bare Ru(0001), ordered monolayer of the alkyne C14H26 (R-C≡CH → RCC* + ½ H2, R = dodecyl), 5.29 molecules per nm², 1 per cell by rev-vdW-DF2 -> total number of gauche linkages in the tails 0 per cell, average number of molecule–surface bonds 6 per molecule, average C–Ru bond length (molecule–surface) 2.15 Å
bare α-Al2O3(0001), ordered monolayer of the phosphonic acid C11H23O3P (R-PO(OH)2 → RPO3H* + H*, R = undec-10-enyl, H* on a surface anion), 2.56 molecules per nm², 1 per cell by rev-vdW-DF2 (remark: protons moved, so the layer isn't quite the equation's product; includes a rearrangement of the surface) -> total number of gauche linkages in the tails 0 per cell, average number of molecule–surface bonds 3 per molecule, average O–Al bond length (molecule–surface) 1.82 Å
(-111) face of bare monoclinic HfO2, ordered monolayer of the alcohol C8H18O (R-OH → RO* + H*, R = octyl, H* on a surface anion), 2.29 molecules per nm², 1 per cell by rev-vdW-DF2 -> total number of gauche linkages in the tails 0 per cell, average number of molecule–surface bonds 1 per molecule, adsorbate oxygen to surface hafnium bond length 2.04 Å
pristine Au(111), ordered monolayer of the phosphonic acid C4H11O3P (R-PO(OH)2 → RPO3H* + ½ H2, R = butyl), 4.58 molecules per nm², 1 per cell by rev-vdW-DF2 (remark: without the herringbone reconstruction) -> total number of gauche linkages in the tails 0 per cell, average number of molecule–surface bonds 2 per molecule, average O–Au bond length (molecule–surface) 2.27 Å
Ge(100)-(2×1), with one H on each dimer atom, ordered monolayer of the alkyne C6H10 (Ge-H* + R-C≡CH → Ge-CH=CHR*, R = butyl), 3.13 molecules per nm², 1 per cell by rev-vdW-DF2 -> total number of gauche linkages in the tails 0 per cell, average number of molecule–surface bonds 1 per molecule, adsorbate carbon to surface germanium bond length 1.96 Å
pristine Co(0001), ordered monolayer of the sulfonic acid C18H38O3S (R-SO3H → RSO3* + ½ H2, R = octadecyl), 3.17 molecules per nm², 1 per cell by rev-vdW-DF2 -> total number of gauche linkages in the tails 0 per cell, average number of molecule–surface bonds 2 per molecule, average O–Co bond length (molecule–surface) 1.99 Å
bare W(110), ordered monolayer of the thiol C12H26S (R-SH → RS* + ½ H2, R = dodecyl), 3.54 molecules per nm², 1 per cell by rev-vdW-DF2 -> total number of gauche linkages in the tails 0 per cell, average number of molecule–surface bonds 3 per molecule, average S–W bond length (molecule–surface) 2.49 Å
pristine Cu(100), ordered monolayer of the amine C18H39N (R-NH2 → RNH2*, R = octadecyl), 5.26 molecules per nm², 2 per cell by rev-vdW-DF2 (remark: not every molecule is bonded to the surface) -> total number of gauche linkages in the tails 0 per cell, average number of molecule–surface bonds 0.5 per molecule, adsorbate nitrogen to surface copper bond length 2.08 Å
α-quartz SiO2(0001) slab with a geminal hydroxyl coverage of 9.7 OH/nm², ordered monolayer of the silanetriol C10H7F17O3Si (O-H* + R-Si(OH)3 → O-Si(OH)2R* + H2O, R = 1H,1H,2H,2H-perfluorodecyl), 3.25 molecules per nm², 2 per cell by rev-vdW-DF2 (remark: the silanes aren't cross-linked) -> total number of gauche linkages in the tails 1 per cell, average number of molecule–surface bonds 1 per molecule, average Si–O bond length (molecule–surface) 1.71 Å
bare anatase TiO2(101), ordered monolayer of the thiol C4H10S (R-SH → RS* + H*, R = butyl, H* on a surface anion), 3.45 molecules per nm², 2 per cell by rev-vdW-DF2 (remark: protons moved, so the layer isn't quite the equation's product) -> total number of gauche linkages in the tails 0 per cell, average number of molecule–surface bonds 1 per molecule, average S–Ti bond length (molecule–surface) 2.58 Å
clean (10-10) facet of GaN, ordered monolayer of the thiol C18H38S (R-SH → RS* + H*, R = octadecyl, H* on a surface anion), 3.04 molecules per nm², 1 per cell by rev-vdW-DF2 -> total number of gauche linkages in the tails 0 per cell, average number of molecule–surface bonds 1 per molecule, adsorbate sulfur to surface gallium bond length 2.25 Å
pristine Pt(111), ordered monolayer of the thiol C12H26S (R-SH → RS* + ½ H2, R = dodecyl), 5 molecules per nm², 1 per cell by rev-vdW-DF2 -> total number of gauche linkages in the tails 0 per cell, average number of molecule–surface bonds 2 per molecule, average S–Pt bond length (molecule–surface) 2.33 Å
H-terminated Si(111) (one H per surface Si atom), ordered monolayer of the alkene C14H28 (Si-H* + R-CH=CH2 → Si-CH2CH2R*, R = dodecyl), 5.21 molecules per nm², 2 per cell by rev-vdW-DF2 -> total number of gauche linkages in the tails 0 per cell, average number of molecule–surface bonds 1 per molecule, average C–Si bond length (molecule–surface) 1.93 Å
clean (111) facet of Cu2O, ordered monolayer of the alcohol C12H26O (R-OH → RO* + H*, R = dodecyl, H* on a surface anion), 4.84 molecules per nm², 3 per cell by rev-vdW-DF2 (remark: a non-stoichiometric surface may be more stable; not every molecule is bonded to the surface; protons moved, so the layer isn't quite the equation's product; includes a rearrangement of the surface) -> total number of gauche linkages in the tails 0 per cell, average number of molecule–surface bonds 0.67 per molecule, average O–Cu bond length (molecule–surface) 1.95 Å
clean (100) facet of TiN, ordered monolayer of the phosphonic acid C11H25O3P (R-PO(OH)2 → RPO3H* + ½ H2, R = undecyl), 3.2 molecules per nm², 2 per cell by rev-vdW-DF2 -> total number of gauche linkages in the tails 0 per cell, average number of molecule–surface bonds 2 per molecule, average O–Ti bond length (molecule–surface) 2.08 Å
bare Ni(111), ordered monolayer of the thiol C4H10S (R-SH → RS* + ½ H2, R = butyl), 3.85 molecules per nm², 1 per cell by rev-vdW-DF2 -> total number of gauche linkages in the tails 0 per cell, average number of molecule–surface bonds 3 per molecule, average S–Ni bond length (molecule–surface) 2.19 Å